{"formula": "BaYMnTe4", "sg": "P2_1/m", "xc": "r2SCAN", "mean spins with what they induce (Mn) [μB]": 4.84}
{"formula": "Mn2P2S7", "sg": "C2", "xc": "r2SCAN", "mean spins with what they induce (Mn) [μB]": 4.94}
{"formula": "YCoZn2", "sg": "Cmcm", "xc": "r2SCAN", "mean spins with what they induce (Co) [μB]": 1.04}
{"formula": "Rb2ReI2Br4", "sg": "I4/m", "xc": "r2SCAN+rVV10", "mean spins with what they induce (Re) [μB]": 3}
{"formula": "C2H8Cl2MnN4O2", "sg": "Iba2", "xc": "r2SCAN+rVV10", "mean spins with what they induce (Mn) [μB]": 5}
{"formula": "Ba2FeRhO6", "sg": "Fm-3m", "xc": "r2SCAN", "mean spins with what they induce (Fe) [μB]": 6.98}
{"formula": "Cr3Ir", "sg": "Pm-3n", "xc": "r2SCAN", "mean spins with what they induce (Cr) [μB]": 2.14}
{"formula": "FrCrMo2O8", "sg": "P-3m1", "xc": "r2SCAN+U", "mean spins with what they induce (Cr) [μB]": 3}
{"formula": "TlZnVF6", "sg": "Imma", "xc": "r2SCAN+U", "mean spins with what they induce (V) [μB]": 2}
{"formula": "Li4MnCr3(PO4)4", "sg": "Pm", "xc": "r2SCAN+U", "mean spins with what they induce (Mn) [μB]": 5}
{"formula": "TaVO4", "sg": "C2/m", "xc": "r2SCAN+U", "mean spins with what they induce (V) [μB]": 2}
{"formula": "manganite (MnO(OH))", "xc": "r2SCAN+U", "mean spins with what they induce (Mn) [μB]": 4}
{"formula": "BaCoWO6", "sg": "C2", "xc": "r2SCAN+U", "mean spins with what they induce (Co) [μB]": 1}
{"formula": "AuV2O6", "sg": "P-1", "xc": "r2SCAN+U", "mean spins with what they induce (Au) [μB]": 1}
{"formula": "VCr3Al2", "sg": "P4mm", "xc": "r2SCAN", "mean spins with what they induce (V) [μB]": 1.6}
{"formula": "Ca2Cr2O7", "sg": "C2/m", "xc": "r2SCAN+U", "mean spins with what they induce (Cr) [μB]": 1}